Te-doped diamond (Fd-3m) with [Te] = 1.4×10²¹ cm⁻³ (0.781 at.% on C sites), neutral dopant in a 3m configuration, repeated periodically, cell clamped at the dopant-free r2SCAN lattice, SO coupling ignored
functional: HSE06 on r2SCAN geometries
remark: not checked against measurements; another form is close in energy, and other methods may prefer it
energy of the lowest split conduction-band-edge level in the doped crystal relative to the undoped edge: -1.126 eV
CB-edge spectral weight in the lowest split level: 15 %
shift with doping of the next-to-lowest level of the split conduction band minimum (CBM): -0.092 eV
spectral weight of the second-lowest level formed by splitting of the conduction band edge E_c: 50 %
energy change from undoped to doped crystal for the third-lowest sublevel of the conduction band minimum: 0.031 eV
spectral weight of the third-lowest level of the split bottom of the conduction band: 28 %

InAlP2 in space group P-4m2 doped to 6.8×10²⁰ cm⁻³ with Se on the P sublattice (3.12% of sites), long-range-ordered alloy, regularly spaced neutral dopants, constrained to the pristine r2SCAN cell, no SO coupling
functional: HSE06 on r2SCAN geometries
remark: not checked against measurements
energy of the lowest split conduction-band-edge level in the doped crystal relative to the undoped edge: -0.180 eV
CB-edge spectral weight in the lowest split level: 45 %
shift with doping of the next-to-lowest level of the split conduction band minimum (CBM): 0.014 eV
spectral weight of the second-lowest level formed by splitting of the conduction band edge E_c: 50 %

Te-doped diamond (Fd-3m) with [Te] = 2.8×10²¹ cm⁻³ (1.56 at.% on C sites), neutral dopant in a 3m configuration, repeated periodically, cell clamped at the dopant-free r2SCAN lattice, SO coupling ignored
functional: HSE06 on r2SCAN geometries
remark: not checked against measurements; another form is close in energy, and other methods may prefer it; the conduction band edge is ill-defined
energy of the lowest split conduction-band-edge level in the doped crystal relative to the undoped edge: -1.271 eV
CB-edge spectral weight in the lowest split level: 23 %
shift with doping of the next-to-lowest level of the split conduction band minimum (CBM): -0.181 eV
spectral weight of the second-lowest level formed by splitting of the conduction band edge E_c: 46 %
energy change from undoped to doped crystal for the third-lowest sublevel of the conduction band minimum: 0.045 eV
spectral weight of the third-lowest level of the split bottom of the conduction band: 22 %

4H-SiC (P63mc) with V on 2.78% of the Si sites (1.3×10²¹ cm⁻³), periodic array of neutral dopants, site beside 4 C (quasi-cubic), at the undoped r2SCAN lattice, site symmetry m, no spin-orbit coupling
functional: r2SCAN
remark: not checked against measurements; another form is close in energy, and other methods may prefer it
ΔE on doping of the lowest split CBM level (minority spin): -0.219 eV
spectral weight w of the lowest-lying sublevel of the minority-spin conduction-band edge: 45 %
shift due to doping of the second-lowest minority-spin level arising from the splitting of the conduction band minimum (CBM): 0.124 eV
spectral weight of the second-lowest minority-spin level derived from the conduction-band edge: 46 %

InGaZnO4 (R3m) with Sn on 25% of the Zn sites (3.1×10²¹ cm⁻³), crystal with Ga and Zn in separate layers, periodic array of neutral dopants, at the undoped r2SCAN lattice, site symmetry m, no spin-orbit coupling
functional: HSE06 on r2SCAN geometries
remark: not checked against measurements; the host is distorted throughout the cell; another form is close in energy, and other methods may prefer it; the conduction band edge is ill-defined
energy of the lowest split conduction-band-edge level in the doped crystal relative to the undoped edge: -1.365 eV
CB-edge spectral weight in the lowest split level: 64 %
shift with doping of the next-to-lowest level of the split conduction band minimum (CBM): 1.421 eV
spectral weight of the second-lowest level formed by splitting of the conduction band edge E_c: 33 %